Calculated properties

Fe₂SnI₈ (C2/m) by r²SCAN+U+rVV10 => minimum Fe–I interatomic distance 2.51 Å, minimum Sn–I interatomic distance 3.14 Å